Calculated properties

## Ta4IrZn3 (space group Pmmm), keeping the Hf4IrZn3 lattice
optB88-vdW results
DOS within ~0.2 eV of EF: 1.013 states/eV per atom

## CoAu2In2 (space group P-3m1)
DFT (r2SCAN) results
DOS within ~0.2 eV of EF: 0.543 states/eV per atom
spin polarization ratio near the Fermi energy: -60.16 %
max. atomic spin moment ms: 2.082 μB

## Hf2WC2N (space group Imm2)
hybrid DFT (HSE06) results
DOS within ~0.2 eV of EF: 0.238 states/eV per atom

## Nb2SiSTe (space group P3m1)
DFT (LDA) results
DOS within ~0.2 eV of EF: 0.340 states/eV per atom

## CdO (space group Fm-3m), +2% biaxial strain in the (001) plane
revTPSS results
DOS within ~0.2 eV of EF: 0.193 states/eV per atom
average electron speed at the Fermi level: 2.290 10⁵ m/s
ΔE vs. the undeformed cell: 6.583 meV per atom
average in-plane stress (tensile positive): 3.972 GPa

## PdCoNiAuIn6 (space group Pm), (001)-plane biaxial strain: +3%
DFT (LDA) results
DOS within ~0.2 eV of EF: 0.375 states/eV per atom

## Ba5AuZn4 (space group P4/mmm), uniaxially strained by +0.75% along [100]
DFT-PBEsol results
DOS within ~0.2 eV of EF: 0.856 states/eV per atom
ΔE vs. the undeformed cell: 0.234 meV per atom
applied uniaxial stress (σ > 0 for tension): 0.245 GPa

## TiPd2NiGe2 (space group P-4m2)
AM05 results
DOS within ~0.2 eV of EF: 1.062 states/eV per atom